PET-OMat-S (machine-learned potential) gives orthorhombic Y₂Ni₂Si [Immm] an arithmetic mean of the Voigt and Reuss shear moduli of 37.56 GPa, a Young's modulus (Voigt–Reuss–Hill average) of 99.58 GPa, a Poisson's ratio (Hill) of 0.326, a polycrystalline longitudinal sound velocity of 4.933 km/s, a polycrystalline shear wave velocity of 2.507 km/s and a Debye temperature Θ_D from the average sound velocity of 319.4 K. LDA gives cubic MgTiRhAl [F4̄3m] (lattice fixed to that of MgTiRhGa) a calculated energy gap of 0.79 eV. PBEsol gives Al5As2Sb3 [I-4m2] (-1% biaxial strain in the (001) plane) a strain energy of 1.547 meV/atom and an average of the two in-plane principal stresses (tension taken as positive) of -0.918 GPa. r2SCAN gives Al3GaN4 [P-43m] a bulk modulus B of 208 GPa.